DFT results

a Na₅BrI₄(001) slab (I4/mmm) (d_slab = 15.8 Å) was studied in hybrid DFT (HSE06), where its mean nearest-neighbour distance equals 3.121 Å, its slab thickness between the outermost nuclei equals 12.81 Å and its smallest interatomic separation equals 3.053 Å.
Within DFT (r2SCAN), a Ti₃CN₂(100) slab (P4/nmm) (d_slab = 7.5 Å) is found to have a mean nearest-neighbour distance of 2.033 Å, a slab thickness between the outermost nuclei of 6.127 Å and a smallest interatomic separation of 1.976 Å.
Within hybrid DFT (HSE06), a Ra₂GeO₄(001) slab (I4/mmm) (d_slab = 6.7 Å) is found to have a mean nearest-neighbour distance of 2.161 Å, a slab thickness between the outermost nuclei of 3.836 Å and a smallest interatomic separation of 1.831 Å.
A (001) film of Au2Ga5 (about 10 Å thick (on the ordered crystal's own axes), with Cu for the outermost Au) was studied in DFT-PBEsol, where its mean nearest-neighbour distance equals 2.521 Å, its geometric thickness (center to center of the outermost atoms) equals 7.814 Å and its minimum distance d_min from a substitution site to any atom in the rest of the slab equals 2.395 Å.
A (110)-oriented surface of Au₂GaSn₂ intermetallic (Cmc2₁) (d_slab = 8.1 Å) was studied in DFT (r2SCAN), where its mean nearest-neighbour distance equals 2.679 Å, its slab thickness between the outermost nuclei equals 7.696 Å and its smallest interatomic separation equals 2.555 Å.
Within DFT (r2SCAN), the (10-10) surface of MoCo5 (P-62m) (15.1 Å film) (remark: doubtful) is found to have a mean nearest-neighbour distance of 2.451 Å, a slab thickness between the outermost nuclei of 13.81 Å and a smallest interatomic separation of 2.354 Å.
A (110)-oriented surface of Ta₃Ru₄Al intermetallic (P4/mmm) (d_slab = 10.8 Å) was studied in DFT (r2SCAN), where its mean nearest-neighbour distance equals 2.616 Å, its slab thickness between the outermost nuclei equals 8.992 Å and its smallest interatomic separation equals 2.479 Å.
Within hybrid DFT (HSE06), a (112̄0)-oriented surface of magnesium yttrium copper phosphide (MgYCuP₂) (P3m1) (d_slab = 12.0 Å) is found to have a mean nearest-neighbour distance of 2.500 Å, a slab thickness between the outermost nuclei of 10.21 Å and a smallest interatomic separation of 2.347 Å.
The (110) surface of KAg3Te2 (C2/m) (8.6 Å film) was studied in DFT (r2SCAN), where its mean nearest-neighbour distance equals 2.858 Å, its slab thickness between the outermost nuclei equals 7.485 Å and its smallest interatomic separation equals 2.619 Å.
Within DFT (r2SCAN), an InGa₃AsSb₃(112̄0) slab (R3m) (d_slab = 10.8 Å) is found to have a mean nearest-neighbour distance of 2.593 Å, a slab thickness between the outermost nuclei of 9.892 Å and a smallest interatomic separation of 2.412 Å.
Within DFT (r2SCAN), a (112̄0)-oriented surface of LaAuCu₂ intermetallic (R3m) (d_slab = 6.4 Å) is found to have a mean nearest-neighbour distance of 2.630 Å, a slab thickness between the outermost nuclei of 4.258 Å and a smallest interatomic separation of 2.423 Å.
Within DFT (r2SCAN), a (010)-oriented surface of Mg₂Ir₂Al intermetallic (Immm) (d_slab = 5.6 Å) is found to have a mean nearest-neighbour distance of 2.471 Å, a slab thickness between the outermost nuclei of 4.435 Å and a smallest interatomic separation of 2.343 Å.
A (110)-oriented surface of MnCoGa intermetallic (I4mm) (d_slab = 8.3 Å) was studied in DFT-PBEsol, where its mean nearest-neighbour distance equals 2.399 Å, its slab thickness between the outermost nuclei equals 6.737 Å and its smallest interatomic separation equals 2.310 Å.
Within hybrid DFT (HSE06), a Cd₂ZnSeTe₂(100) slab (I4̄m2) (d_slab = 8.8 Å) is found to have a mean nearest-neighbour distance of 2.626 Å, a slab thickness between the outermost nuclei of 7.118 Å and a smallest interatomic separation of 2.597 Å.
A (112̄0)-oriented surface of CdSnO₃ (cadmium metastannate) (R3c) (d_slab = 11.1 Å) was studied in hybrid DFT (HSE06), where its mean nearest-neighbour distance equals 2.053 Å, its slab thickness between the outermost nuclei equals 10.13 Å and its smallest interatomic separation equals 1.958 Å.
A (010)-oriented surface of AgCuAl intermetallic (P2₁/m) (d_slab = 6.6 Å) was studied in DFT (r2SCAN), where its mean nearest-neighbour distance equals 2.630 Å, its slab thickness between the outermost nuclei equals 4.640 Å and its smallest interatomic separation equals 2.562 Å.
Within DFT (r2SCAN), a (101)-oriented surface of Ti₂TaCo₃ intermetallic (P4/mmm) (d_slab = 8.2 Å) is found to have a mean nearest-neighbour distance of 2.425 Å, a slab thickness between the outermost nuclei of 7.300 Å and a smallest interatomic separation of 2.365 Å.
Within hybrid DFT (HSE06), a (112̄0)-oriented surface of rubidium lithium indium chloride (RbLi₂InCl₆) (R3̄) (d_slab = 12.7 Å) is found to have a mean nearest-neighbour distance of 2.505 Å, a slab thickness between the outermost nuclei of 12.59 Å and a smallest interatomic separation of 2.272 Å.
Within DFT-PBEsol, a (10-10) film of MgAl2B6 (about 14 Å thick ({11-20} on the underlying hexagonal axes), with In for the outermost Al) is found to have a mean nearest-neighbour distance of 1.935 Å, a geometric thickness (center to center of the outermost atoms) of 13.32 Å and a minimum distance d_min from a substitution site to any atom in the rest of the slab of 2.517 Å.
Within DFT (r2SCAN), a (110)-oriented surface of Hf₄IrAu intermetallic (P4/mmm) (d_slab = 4.6 Å) is found to have a mean nearest-neighbour distance of 2.684 Å, a slab thickness between the outermost nuclei of 2.197 Å and a smallest interatomic separation of 2.618 Å.
Within DFT (r2SCAN), the (110) surface of La3AuGa2 (P4/mmm) (5.3 Å film) is found to have a mean nearest-neighbour distance of 3.113 Å, a slab thickness between the outermost nuclei of 3.251 Å and a smallest interatomic separation of 3.025 Å.
A (010)-oriented surface of manganese silver aluminum sulfide (Mn₂Ag₂AlS₆) (C2/m) (d_slab = 10.1 Å) was studied in DFT-PBEsol, where its mean nearest-neighbour distance equals 2.285 Å, its slab thickness between the outermost nuclei equals 8.662 Å and its smallest interatomic separation equals 2.215 Å.
a Sc₄S₅Se(010) slab (C2/m) (d_slab = 3.7 Å) was studied in hybrid DFT (HSE06), where its mean nearest-neighbour distance equals 2.382 Å, its slab thickness between the outermost nuclei equals 2.815 Å and its smallest interatomic separation equals 2.334 Å.
A (110)-oriented surface of TiNb intermetallic (Pm3̄m) (d_slab = 18.2 Å) was studied in DFT (r2SCAN), where its mean nearest-neighbour distance equals 2.763 Å, its slab thickness between the outermost nuclei equals 16.05 Å and its smallest interatomic separation equals 2.671 Å.